DFT results

We ran r2SCAN+rVV10 on a self-trapped hole in C6H5K2NaO7 [P-1] and found that its self-trapping energy is 1.06 eV, its energy level above the valence band maximum is 2.95 eV and its lattice distortion energy is 1.89 eV.